Calculated properties

melt-quenched amorphous InGaZnO4 (quench rate 3 K/ps), O atom (bonded to 1 In, 1 Ga and 2 Zn; 2.96 Å from the defect) at an O vacancy holding two H (charge 0; as two H on metals; the missing O was bonded to 2 In, 1 Ga and 1 Zn; nearest metals Ga at 1.7 Å, Zn at 2.0 Å, In at 2.2 Å, In at 2.6 Å and Zn at 3.3 Å) | LAK on r2SCAN geometries (remark: such values missed their lab check; a learned potential made the glass) | ¹⁷O QCC (C_Q) -3.68 MHz
amorphous TiO2 with 4.1×10¹⁴ OH/cm², tris(acetylacetonato)ruthenium adsorbed, 1.46 nm² cell, gas at 10 Pa | transition-state theory on optB88-vdW//r2SCAN+rVV10 (remark: not checked against measurements; a lower, reacted state exists; one patch of a glass that a learned potential made) | log10(θ) at adsorption-desorption equilibrium for the intact molecule, 250 °C, reactions ignored -1.2
clean α-Al2O3(0001) surface, surface Al atom (bonded to 5 O; 1.2 Å below the adsorbate-free surface's top heavy atom) beside reacted SiI4 (split into I3Si (on Al and O) and I (on Al)), coverage 0.73 per nm² | PBEsol ΔSCF on r2SCAN+rVV10 geometries (remark: its lab check passed, but had no case like this; its calibration, in a metal, may not carry over; other products may be lower) | Al 2p3/2 binding energy (referenced to the vacuum level of the adsorbate-free surface, calibrated to one measured line) 78.32 eV
otherwise H-terminated Si(111), reaction NH3(g) → NH2* + H* (dissociative adsorption) at two neighbouring top atoms (bare Si and bare Si), 1.15 nm² cell | rev-vdW-DF2//r2SCAN+rVV10 (remark: r2SCAN+rVV10 missed its lab check on barriers) | activation barrier from the adsorbed state 0.42 eV | apparent barrier referenced to separated reactants -1.09 eV | ΔE‡_rev 1.43 eV
pristine Co(0001), Br atom (bonded to 3 Co of the surface) of reacted HBr (split into Br (on Co) and H (on Co)), coverage 1.19 per nm² | r2SCAN ΔSCF on r2SCAN+rVV10 geometries (remark: not checked against measurements; other products may be lower) | Br 3d5/2 core-electron binding energy shift (ΔCEBE) relative to Br bound to H in an isolated HBr molecule once the adsorbate-free substrate's work function is added -3.32 eV | initial-state component of the Br 3d5/2 binding energy shift with respect to Br bound to H in gaseous HBr, vacuum-referenced by adding the adsorbate-free surface's work function 0.65 eV | final-state effect on the Br 3d5/2 core-electron binding energy shift from Br bonded to H in gaseous HBr, with energy scales aligned by adding the adsorbate-free surface's work function -3.97 eV
cubic C (carbon) [No. 227], Re_C, in its lowest form at each charge | DFT-HSE06 | ε(+1/0) − E_VBM at ΔV/V = -1.5% (hydrostatic) 1.535 eV | ε(+1/0) − E_VBM at ΔV/V = +1.5% (hydrostatic) 1.534 eV | defect level (+1/0) above Ev with -2% biaxial strain in the (001) plane, in the energetically preferred orientation 1.281 eV | defect level (+1/0) above Ev with +2% biaxial strain in the (001) plane, in the energetically preferred orientation 1.210 eV | Fermi level above EV at which the stable charge state changes between +1 and 0, for the lowest-energy defect orientation at -1% strain under uniaxial stress along [110] 1.456 eV | Fermi level above EV at which the stable charge state changes between +1 and 0, for the lowest-energy defect orientation at +1% strain under uniaxial stress along [110] 1.459 eV
amorphous Ga-Zn oxide (Ga:Zn = 1:5), O atom (bonded to 4 Zn; 3.01 Å from the defect) at an O vacancy (charge 0; the missing O was bonded to 2 Ga and 1 Zn; nearest metals Ga at 1.4 Å, Ga at 1.6 Å, Zn at 1.7 Å, Zn at 3.3 Å and Zn at 3.4 Å) | LAK on r2SCAN geometries (remark: such values missed their lab check; a learned potential made the glass) | ¹⁷O QCC (C_Q) -1.96 MHz
single H atom inserted into amorphous Pd80Si20, in one cell, at the most stable site, with nearby atoms Pd 1.75, Pd 1.90, Pd 2.04, Pd 2.19, Pd 2.23 Å away, without zero-point energy | RPBE on rescaled r2SCAN geometries (remark: the same calculation in r2SCAN missed its lab check on diffusion barriers; a learned potential made the glass) | E_sol (most stable site, per atom, vs. H2 gas) 0.05 eV
trigonal SiO2 (silica) [No. 152], α-quartz structure, in compression along [0001], other stresses relaxed | RPBE | compressive load per unit instantaneous area at 0.8% axial shortening 0.71 GPa | compressive load per unit instantaneous area at 2% axial shortening 1.74 GPa | compressive load per unit instantaneous area at 4% axial shortening 3.52 GPa | compressive load per unit instantaneous area at 6% axial shortening 5.32 GPa | compressive load per unit instantaneous area at 8% axial shortening 7.12 GPa | compressive load per unit instantaneous area at 10% axial shortening 8.81 GPa
β-Si3N4 [P63/m], interstitial H next to interstitial O, net spin 1 μB at charge 0 and 0 μB at charge -1, in a metastable form at charge -1 | HISS (remark: one charge is never the lowest (negative U)) | generalized coordinate change ΔQ, charge states 0/-1 3.19 amu^½ Å | largest atomic displacement between the 0 and -1 charge states 0.44 angstrom
free pair of neutral neon and germanium atoms, lowest electronic state found, relative to the separate atoms | scalar-relativistic MP2 (remark: not checked against measurements) | E_int at R = 0.15 Å 10680.4 eV | E_int at R = 0.2 Å 6136.2 eV | E_int at R = 0.25 Å 3933.3 eV | E_int at R = 0.3 Å 2587.2 eV | E_int at R = 0.35 Å 1749.3 eV | E_int at R = 0.4 Å 1220.9 eV
tetragonal HfSiO4 (hafnium silicate) [No. 141], V_Si, in its lowest form at each charge | DFT-HSE06 (remark: the same atoms are lower as another defect; the supercell may bias an open shell's anisotropy; not checked against measurements) | ε(0/-1) − E_VBM at ΔV/V = -1.5% (hydrostatic) 2.298 eV | ε(0/-1) − E_VBM at ΔV/V = +1.5% (hydrostatic) 2.306 eV | thermodynamic transition level ε(0/-1) relative to the valence band maximum under -2% biaxial strain in the (001) plane 2.323 eV | thermodynamic transition level ε(0/-1) relative to the valence band maximum under +2% biaxial strain in the (001) plane 2.290 eV | Fermi level above EV at which the stable charge state changes between 0 and -1, for the lowest-energy defect orientation at -1% strain under uniaxial stress along [100] 2.312 eV | Fermi level above EV at which the stable charge state changes between 0 and -1, for the lowest-energy defect orientation at +1% strain under uniaxial stress along [100] 2.300 eV
interstitial tellurium within the layer of free-standing single-layer 2H-MoTe2 | dielectric-dependent range-separated hybrid r2SCAN (remark: the same atoms are lower as another defect; such values missed their lab check) | (+/0) defect level above the top of the valence band 0.66 eV | donor ionization energy (+/0) 1.25 eV | (+1/0) transition level referenced to vacuum -4.74 eV | acceptor ionization energy (0/-) 1.52 eV | (0/-) defect level below the bottom of the conduction band 0.39 eV | (0/-1) transition level referenced to vacuum -3.88 eV
gaseous CuCp(thf), name: (cyclopentadienyl)(tetrahydrofuran)copper | ωB97M-V//ωB97X-D3(BJ) | C 2p character of the orbital vacated on vertical ionization 76 % | Cu 3d character of the orbital vacated on vertical ionization 21 % | r_rms (ionized orbital, vertical ionization) 1.8 angstrom
clean (-111) face of HfO2 in the monoclinic phase, N atom (bonded to H and 2 Si, and to Hf of the surface) of intact adsorbed SiMe3(NHSiMe3), coverage 0.76 per nm² | HSE06 ΔSCF on r2SCAN+rVV10 geometries (remark: not checked against measurements; at best metastable, as a reacted form is lower) | core-level N 1s binding-energy shift (relative to N bonded to H and 2 Si in gaseous SiMe3(NHSiMe3)) 0.66 eV
amorphous mixed oxide of indium, gallium and zinc in the atomic proportions 3:1:2, Ga atom (bonded to 4 O; 2.29 Å from the defect) at an O vacancy (charge +2; the missing O was bonded to 1 In, 2 Ga and 1 Zn; nearest metals Zn at 2.0 Å, In at 2.1 Å, Ga at 2.2 Å, Ga at 2.3 Å and In at 3.7 Å) | LAK on r2SCAN geometries (remark: such values missed their lab check; a learned potential made the glass; includes a lasting rearrangement of the glass) | ⁷¹Ga quadrupole coupling C_Q (eQV_zz/h) 29.9 MHz